hybrid DFT (HSE06) run on defect complex of an oxygen vacancy and an added sulfur atom near the a-SiO2/a-InGaZnO4 heterointerface (model 2), 1.2 Å from interface 1 on the amorphous InGaZnO4 side (remark: one site in one model; the defect moves or rebonds away from this site; a nearby site is lower; a lower structure may be missing; its depth differs with its charge; not checked against measurements) finished: passivation reaction energy (negative if exothermic) exchanging atoms with orthorhombic S8 (Fermi level at mid-gap of amorphous InGaZnO4) = 0.60 eV, passivation reaction energy (negative if exothermic) from H2S, releasing H2 (Fermi level at mid-gap of amorphous InGaZnO4) = 1.03 eV